{"compound": "monoclinic Er₃Co₂Ge₄", "space_group": "C2/m, No. 12", "method": "r²SCAN+DMFT at 600 K with a fixed double counting", "remark": "4f levels left out", "magnetic ions' share of the states at the poorer edge of the gap by DMFT, taken as 0 if there is no gap or a wide band sets it [%]": 0.00}
{"compound": "V7W", "space_group": "R-3m", "system": "double counting: fixed, bands: pbesol, kelvin: 600", "method": "PBEsol+DMFT at 600 K with a fixed double counting", "magnetic ions' share of the states at the poorer edge of the gap by DMFT, taken as 0 if there is no gap or a wide band sets it [%]": 0.00}
{"compound": "orthorhombic Ta₂BC", "space_group": "Cmcm, No. 63", "method": "r²SCAN+DMFT at 600 K with a fixed double counting", "magnetic ions' share of the states at the poorer edge of the gap by DMFT, taken as 0 if there is no gap or a wide band sets it [%]": 0.00}
{"compound": "Sr2CuNiN2", "space_group": "Pmmm", "method": "PBEsol+DMFT at 600 K", "magnetic ions' share of the states at the poorer edge of the gap by DMFT, taken as 0 if there is no gap or a wide band sets it [%]": 0.00}
{"compound": "orthorhombic Mn₅Al", "space_group": "Cmmm, No. 65", "method": "PBEsol+DMFT at 600 K with a fixed double counting", "magnetic ions' share of the states at the poorer edge of the gap by DMFT, taken as 0 if there is no gap or a wide band sets it [%]": 0.00, "mean lasting moment of the Mn atoms by DMFT [μB]": 3.02}
{"compound": "monoclinic MgNiGe₂O₆", "space_group": "C2/c, No. 15", "system": "u: 7.0, double counting: following, bands: r2scan, kelvin: 600", "method": "r²SCAN+DMFT at 600 K with U = 7 eV", "magnetic ions' share of the states at the poorer edge of the gap by DMFT, taken as 0 if there is no gap or a wide band sets it [%]": 0.00}
{"compound": "tetragonal CoNi₄Be", "space_group": "P4/mmm, No. 123", "method": "r²SCAN+DMFT at 600 K with a fixed double counting", "magnetic ions' share of the states at the poorer edge of the gap by DMFT, taken as 0 if there is no gap or a wide band sets it [%]": 0.00, "mean lasting moment of the Co atoms by DMFT [μB]": 0.91}
{"compound": "W3P", "space_group": "I-42m", "method": "r²SCAN+DMFT at 600 K with a fixed double counting", "magnetic ions' share of the states at the poorer edge of the gap by DMFT, taken as 0 if there is no gap or a wide band sets it [%]": 0.00}